First-principles data

Ag1 Co1 Mo2 (Pmm2, No. 25) by EAM (force field) (remark: without LO-TO splitting) => highest-frequency Γ mode without LO–TO splitting 210 1/cm
In5 Ir2 (C2/c, No. 15) by OFR2 => DOS near EF (about ±0.4 eV) 0.287 states/eV per atom
Hf2IrPdSi2 (Pmc21) by DFT (r2SCAN) => average volume per atom 15.8 Å³/atom
B3 N4 Sb1 (Cm, No. 8) by HLE17 => calculated minimum direct band gap 0.618 eV
HfMnC (P-62m) by DFT (LDA) => DOS near EF (about ±0.2 eV) 0.512 states/eV per atom
B6 N1 P3 Sb2 (P3m1, No. 156) by hybrid DFT (HSE06) => DOS near EF (about ±0.4 eV) 0.048 states/eV per atom
CaCrCl6 (R-3) by r²SCAN+rVV10 => formation energy per atom -1.75 eV per atom
Na2 O1 (I4₁/amd, No. 141) by DFT-PBEsol => formation energy per atom -1.02 eV per atom; vs measured: Na2 O1 (anti-fluorite, Fm-3m): formation enthalpy = -99.4 kcal/mol (298 K)
Br2 Ge1 La2 (R3̄m, No. 166) by PET-OMAD-S+D3(BJ) (machine-learned potential) => bulk modulus K 36 GPa
Ag1 Au2 In1 Pd1 (P3m1, No. 156) by hybrid DFT (HSE06) => formation energy per atom -0.18 eV per atom
Cd1 Hg3 S2 Se1 Te1 (Imm2, No. 44), ordering with Imm2 symmetry, 100% of pairs unlike by DFT-PBEsol => formation energy per atom -0.24 eV per atom
Al2 Co3 (P4/mmm, No. 123), biaxially strained by +1% in the (001) plane by DFT-PBEsol => net magnetization 0.38 Bohr magnetons per atom